Calculated properties

crystal	symmetry	case	theory	remark	log10 of the vacancies per host atom needed to trap half of the Ar (100 °C)	log10 of the vacancies per host atom needed to trap half of the Ar (400 °C)	log10 of the vacancies per host atom needed to trap half of the Ar (800 °C)
WC	P-6m2	Ar trapped at a vacancy of W	RPBE on rescaled r2SCAN geometries	not checked against measurements; the small cell strains the interstitial, raising its energy	-119.0	-66.1	-41.5